Calculations on Tl2Sb3Te6 (C2/m) with G0W0@r2SCAN yield a band narrowing at EF from r2SCAN to G0W0 of 0.00 %, an occupied quasiparticle bandwidth from one-shot GW on r2SCAN of 6.23 eV and a quasiparticle residue ZF at the Fermi surface in G₀W₀ starting from r2SCAN of 0.715.
Calculations on MoHfP (P-62m) with G0W0@r2SCAN yield a band narrowing at EF from r2SCAN to G0W0 of 2 %, an occupied quasiparticle bandwidth from one-shot GW on r2SCAN of 7.08 eV and a quasiparticle residue ZF at the Fermi surface in G₀W₀ starting from r2SCAN of 0.715.